Computed values

[unimolecular rate theory on ωB97M-V//PBE0-D3(BJ)] gaseous Al(N(CH3)2)2(Me-amd), 10 Pa in 100 Pa of N2, Me-amd: N,N'-dimethylacetamidinate (remark: this method missed its lab check on main-group rates): lg(k/s⁻¹) at 400 °C, total for one-step unimolecular decomposition = -1.8